DFT results

r2SCAN+rVV10 run on V/o-Hf₀.₅Zr₀.₅O₂/V stack in short circuit ((001)-oriented Pca2_1 film, (111)-oriented metal), 8 cation planes thick, ordered alloy, bcc V strained to fit the film, abrupt single-domain model, polarization counted from cubic fluorite, planes counted from the interface that the polarization points away from (remark: not checked against measurements; an electrode reconstructed) finished: mean cation Bader charge in cation plane 7 = 2.65 e, mean cation Bader charge in cation plane 8 = 2.11 e
r2SCAN+rVV10 run on zero-bias junction of FE Hf₀.₅Zr₀.₅O₂(001) (Pca2_1) with O-terminated RuO₂(100) on both sides, 8 cation planes thick, ordered alloy, rutile RuO2 strained to fit the film, abrupt single-domain model, polarization counted from cubic fluorite, with 1 O added for each outermost cation at its top interface, polarized toward the top interface, planes counted from the interface that the polarization points away from (remark: not checked against measurements) finished: mean cation Bader charge in cation plane 7 = 2.66 e, mean cation Bader charge in cation plane 8 = 2.64 e
r2SCAN+rVV10 run on Mo/o-HfO₂/Mo stack in short circuit ((001)-oriented Pca2_1 film, (110)-oriented metal), 8 cation planes thick, bcc Mo strained to fit the film, abrupt single-domain model, polarization counted from cubic fluorite, with 1/2 O added and 1/2 H added for each outermost cation at its top interface, polarized toward the top interface, planes counted from the interface that the polarization points away from (remark: not checked against measurements) finished: mean cation Bader charge in cation plane 7 = 2.65 e, mean cation Bader charge in cation plane 8 = 2.50 e
r2SCAN+rVV10 run on t-PbZr₀.₅Ti₀.₅O₃(001) (space group P4mm) between Ni-terminated NiAl(001) electrodes in short circuit, 16 cation planes thick, ending in (Zr,Ti)O2 below and PbO above, ordered alloy, CsCl-type NiAl strained to fit the film, abrupt single-domain model, polarized toward the top interface, planes counted from the interface that the polarization points away from (remark: not checked against measurements) finished: mean cation Bader charge in cation plane 7 = 2.46 e, mean cation Bader charge in cation plane 8 = 1.40 e, mean cation Bader charge in cation plane 9 = 2.46 e, mean cation Bader charge in cation plane 10 = 1.40 e, mean cation Bader charge in cation plane 11 = 2.46 e, mean cation Bader charge in cation plane 12 = 1.40 e
r2SCAN+rVV10 run on a shorted capacitor of polar (Pca21) Hf0.5Zr0.5O2 (001) between ZrN(001) electrodes, 8 cation planes thick, ordered alloy, rock-salt ZrN strained to fit the film, abrupt single-domain model, polarization counted from cubic fluorite, polarized from bottom to top, with one O moved from the film's outermost layer into the electrode at the top interface, one per 53 Å², neutral cell, planes counted from the interface that the polarization points away from (remark: not checked against measurements) finished: mean cation Bader charge in cation plane 7 = 2.65 e, mean cation Bader charge in cation plane 8 = 2.22 e
r2SCAN+rVV10 run on NiSi₂/AlN/NiSi₂ stack in short circuit ((0001)-oriented wurtzite film, Ni-terminated (001) electrodes), 8 cation planes thick, fluorite-type NiSi2 strained to fit the film, abrupt single-domain model, polarized from bottom to top, with one N vacancy in the outermost layer at the top interface, one per 75 Å², neutral cell, planes counted from the interface that the polarization points away from (remark: not checked against measurements; an electrode reconstructed) finished: mean cation Bader charge in cation plane 7 = 2.37 e, mean cation Bader charge in cation plane 8 = 2.22 e
r2SCAN+rVV10 run on capacitor stack at 0 V (film: wurtzite Al₀.₈₆Sc₀.₁₄N (0001), both electrodes: W-terminated WN (0001)), 8-cation-plane film, minority cations ordered in zigzag chains, NiAs-prototype WN strained to the film's in-plane lattice, idealized abrupt single-domain geometry, layer index increasing along P (remark: not checked against measurements) finished: mean cation Bader charge in cation plane 7 = 2.32 e, mean cation Bader charge in cation plane 8 = 2.17 e
r2SCAN+rVV10 run on TiC/Ga₀.₆₇Sc₀.₃₃N/TiC stack in short circuit ((0001)-oriented wurtzite film, Ti-terminated (111) electrodes), 8 cation planes, zigzag-chain alloy, strained NaCl-structure TiC electrodes, single domain, cation planes numbered from the interface behind the polarization (remark: not checked against measurements; the electrode is strained by up to 6.3%; an interface reacted) finished: mean cation Bader charge in cation plane 7 = 1.25 e, mean cation Bader charge in cation plane 8 = 0.67 e